Calculated properties

Y₆NiRh₅ [Cmmm] was studied in DFT-r2SCAN, where its DOS at E_F equals 0.50 per eV per atom.